MACE-MPA-0 (machine-learned potential) gives a neutral V_{Al} center (next to 4 P) in In3Al3P5Sb [Cm] (36-atom cell, from the pure elements) a formation enthalpy of 3.27 eV.
PBEsol gives a neutral V_{Tl} center in Tl2CdGeSe4 [I-42m] (32-atom cell, from the pure elements) a formation enthalpy of 1.10 eV.
PET-OMat-S (machine-learned potential) gives a neutral V_{Al} center in ScAl2P3 [P-6m2] (24-atom cell, from the pure elements) a formation enthalpy of 2.86 eV.
HSE06 predicts that a neutral V_{Se} center (site 1 of 5) in ordered CdS0.375Se0.625 [P3m1] (48-atom cell, from the pure elements) has a formation enthalpy of 3.16 eV.
HSE06 gives a neutral Pt_{W} center in W2Mo7Pt3 [Pm] (24-atom cell, from the pure elements) (remark: doubtful: it includes the strain energy of another functional's geometry) a formation enthalpy of -1.03 eV.
BLYP predicts that a neutral V_{O} center (next to 3 Mn and 1 Ni) in inverse spinel NiMn2O4 [Imma] (28-atom cell, from the pure elements) (remark: doubtful: it includes the strain energy of another functional's geometry) has a formation enthalpy of 3.78 eV.
PBEsol+D3(BJ) predicts that a neutral Li interstitial in Cd5ZnS5Se [Cm] (36-atom cell, from the pure elements) (remark: doubtful: it includes the strain energy of another functional's geometry) has a formation enthalpy of -0.11 eV.
PET-OMAD-S (machine-learned potential) gives a neutral Zn_{Ca} center in CaZnSbH [P3m1] (36-atom cell, from the pure elements) a formation enthalpy of 3.39 eV.
vdW-DF2 gives a neutral V_{Al} center (6-fold site) in Al2S3 [C2/m] (60-atom cell, Al-rich) (remark: doubtful: it includes the strain energy of another functional's geometry) a formation enthalpy of 5.36 eV.
PET-OMAD-S (machine-learned potential) predicts that a neutral V_{Pt} center (5-fold site) in La2Pt3InSi4 [P-4m2] (30-atom cell, from the pure elements) has a formation enthalpy of 2.04 eV.
MACE-MPA-0 (machine-learned potential) predicts that a neutral V_{Sn} center (site 1 of 3) in ordered Sn0.1875Ge0.8125 [Cm] (48-atom cell, Sn-rich) has a formation enthalpy of -0.38 eV.
PET-MAD-S 1.6 (machine-learned potential) gives a neutral Te_{S} center (site 2 of 4) in ordered In1.5Ga0.5S2Te [Cm] (30-atom cell, from the pure elements) a formation enthalpy of 0.59 eV.
r2SCAN+rVV10 gives a neutral O vacancy (site 1 of 3) in KCrC4H4O10 [C2/m] (40-atom cell, from the pure elements) (remark: doubtful: it includes the strain energy of another functional's geometry) a formation enthalpy of 4.16 eV.
r2SCAN+D3(BJ) predicts that a neutral Cu_{i} center in Ga6PAs5 [C2] (36-atom cell, from the pure elements) (remark: doubtful: it includes the strain energy of another functional's geometry) has a formation enthalpy of 2.38 eV.
AM05 predicts that a neutral Sr vacancy in SrCuInS3 [Cmcm] (36-atom cell, from the pure elements) (remark: doubtful: it includes the strain energy of another functional's geometry) has a formation enthalpy of 5.00 eV.
r2SCAN gives a neutral V_{Mg} center in ordered Mg0.4Cd0.2Zn0.4Se [I-4m2] (30-atom cell, from the pure elements) a formation enthalpy of 5.49 eV.
r2SCAN+D3(BJ) predicts that a neutral V_{Cs} center in Cs2SnHgBr6 [Fm-3m] (40-atom cell, from the pure elements) (remark: doubtful) has a formation enthalpy of 4.04 eV.
r2SCAN gives a neutral Ga-on-Al antisite (site 3 of 3) in Ga5Al3AsSb7 [Pmm2] (32-atom cell, from the pure elements) a formation enthalpy of 0.23 eV.
LDA gives a neutral Zn_{Cu} center (4-fold site) in Cu5ZnO8 [F-43m] (28-atom cell, from the pure elements) (remark: doubtful: it includes the strain energy of another functional's geometry) a formation enthalpy of -1.67 eV.
MS0 predicts that a neutral Bi_{I} center in PrBi2O4I [P4/mmm] (32-atom cell, from the pure elements) (remark: doubtful: it includes the strain energy of another functional's geometry) has a formation enthalpy of 2.92 eV.
PBEsol gives a neutral V_{La} center in KLaGeSe4 [P2_1] (28-atom cell, from the pure elements) a formation enthalpy of 7.27 eV.
PBEsol predicts that a neutral P_{Sb} center (site 1 of 3) in ordered GaP0.125As0.5Sb0.375 [Cm] (32-atom cell, from the pure elements) has a formation enthalpy of -0.48 eV.
r2SCAN gives a neutral Te-on-Se antisite (next to 6 Sb) in ScSbSeTe2 [C2/m] (30-atom cell, from the pure elements) (remark: doubtful: it includes the strain energy of another functional's geometry) a formation enthalpy of 0.59 eV.
PET-OMat-S (machine-learned potential) predicts that a neutral N vacancy (site 8 of 8) in In3Ga3Al2N8 [Pm] (32-atom cell, from the pure elements) has a formation enthalpy of 2.35 eV.
MACE-MPA-0 (machine-learned potential) predicts that a neutral V_{S} center (site 1 of 2) in Y8SiSe3S4 [R-3m] (32-atom cell, from the pure elements) has a formation enthalpy of 3.98 eV.
LDA predicts that a neutral Va_{Se} center (site 2 of 3) in Mo3VS5Se3 [P3m1] (36-atom cell, from the pure elements) (remark: doubtful: it includes the strain energy of another functional's geometry) has a formation enthalpy of 2.93 eV.
SevenNet-l3i5 (machine-learned potential) gives a neutral Hf_{Ti} center (site 1 of 4) in ordered Hf0.5Ti4.5Ge3 [P312] (32-atom cell, from the pure elements) a formation enthalpy of 0.00 eV.
PBEsol gives a neutral Fe-on-Si antisite (9-fold site) in Zr2FeSi2 [C2/m] (30-atom cell, from the pure elements) a formation enthalpy of 2.50 eV.
revTPSS gives a neutral V_{Rh} center in TaRhNi4 [F-43m] (24-atom cell, from the pure elements) (remark: doubtful: it includes the strain energy of another functional's geometry) a formation enthalpy of 3.17 eV.
r2SCAN+D4 gives a neutral Ga-on-Al antisite (next to 7 Al and 5 Ga) in Ga5Al7 [C2/m] (36-atom cell, Al-rich) a formation enthalpy of -0.08 eV.
PBEsol predicts that a neutral V_{Hf} center in Hf4TiCN4 [I4/m] (30-atom cell, from the pure elements) has a formation enthalpy of 3.47 eV.
PBEsol predicts that a neutral V_{Ba} center (site 3 of 3) in Ba5LaO6 [C2/m] (36-atom cell, from the pure elements) has a formation enthalpy of 1.43 eV.